crystal, symmetry, case, functional, computed band gap E_g [eV]
YBO3, R-3c, -, HSE, 7.0
orthorhombic CsLaHgS3, "Cmcm, No. 63", start: HSE06, GW (G0W0 from HSE06), 3.5
Bi2Ni5O12, C2/m, -, HSE, 1.5
monoclinic lithium indium tungstate, "P2, No. 3", -, r2SCANh, 4.5